We ran ωB97X-D3(BJ) on the protolysis MoO2F2 + HN(CH3)2 → MoO2(N(CH3)2)F + HF (gas phase) and found that its Mo-N distance (new bond in the first product) is 1.90 Å, its Mo-N Mayer bond order (new bond in the first product) is 1.02, its Hirshfeld charge on the Mo in the first product is 0.97 e, its H-F distance (new bond in the second product) is 0.93 Å and its H-F Mayer bond order (new bond in the second product) is 0.97.
We ran ωB97X-D3(BJ) on an intermediate of the gas-phase ligand exchange Mo((CH3)3CN)2(N(CH3)2)2 + BH3 → MoH((CH3)3CN)2(N(CH3)2) + BH2N(CH3)2 (2S+1 = 1, both reactant-side and product-side bonds present) and found that its Mo-N distance (bond that the reaction breaks) is 2.15 Å, its Mo-N Mayer bond order (bond that the reaction breaks) is 0.44, its B-H distance (bond that the reaction breaks) is 1.29 Å, its B-H Mayer bond order (bond that the reaction breaks) is 0.67, its Mo-H distance (bond that the reaction forms) is 1.94 Å and its Mo-H Mayer bond order (bond that the reaction forms) is 0.28.